Simulation summary

* rutile HfO₂: DFT (r2SCAN) (remark: doubtful: it includes the strain energy of another functional's geometry) energy relative to the fluorite phase -51.99 meV per atom
* anatase-type ZrO2 (space group I41/amd): DFT (r2SCAN) energy relative to the fluorite phase -8.12 meV per atom